Computed values

Q: What does r2SCAN + Landauer transport give for the (21-31) twin boundary in hexagonal close-packed zirconium (remark: this method missed its lab check; may depend on the cell's size)?
A: The specific resistance is 2.92 fΩ m², the mean electron reflectance is 58.8 % and the area-normalised Landauer conductance, G/A is 0.2014 ×10¹⁵ S/m².

Q: What does PBEsol + Landauer transport give for the hcp Ru(0001) / 4 atomic planes of hcp Ti(0001) / CsCl-type RuAl(110) junction (stacking sequence from the bottom, 12:10:6 surface-cell match, coherency strain at most 3.7%, relative azimuthal rotation of close-packed rows between neighbours 27° then 21°) (remark: the same calculation in r2SCAN missed its lab check on sharp joins of pure metals; an idealized interface)?
A: The specific resistance is 2.62 fΩ m², the mean reflection coefficient for electrons arriving from the bottom Ru layer is 81.8 %, the averaged electron reflection probability from the overlying RuAl side is 77.8 % and the area-normalised Landauer conductance, G/A is 0.3042 ×10¹⁵ S/m².

Q: What does LAK + Landauer transport give for the TaN(111)/Ir(111) contact (N-terminated rock-salt TaN, fcc Ir) (stack order bottom → top, 3:4 coincidence-lattice match, strained by at most 0.5%, twist angle 30° between consecutive crystals' close-packed rows) (remark: the same calculation in r2SCAN missed its lab check on sharp joins of pure metals; an idealized interface; a layer is distorted or partly rebuilt)?
A: The specific resistance is 9.78 fΩ m², the average electron reflection probability R from the lower TaN side is 94.2 %, the mean electron reflection probability for incidence from the upper Ir is 94.8 % and the area-normalised Landauer conductance, G/A is 0.09665 ×10¹⁵ S/m².

Q: What does PBEsol + Landauer transport give for the (32-54) twin boundary in WC-type MoP (remark: the same calculation in r2SCAN missed its lab check on pure metals' clean boundaries)?
A: The specific resistance is 2.05 fΩ m², the mean electron reflectance is 58.8 % and the area-normalised Landauer conductance, G/A is 0.2869 ×10¹⁵ S/m².

Task: estimate the r2SCAN + Landauer transport result for the fcc iridium (111) junction containing 3.5 hydrogen atoms per square nanometre at the interface (bottom-to-top order, close-packed directions parallel, both leads aligned) (remark: this method missed its lab check on sharp joins of pure metals; an idealized interface).
Answer: specific resistance 0.157 fΩ m², mean electron reflectance 22.9 % and area-normalised Landauer conductance, G/A 1.461 ×10¹⁵ S/m²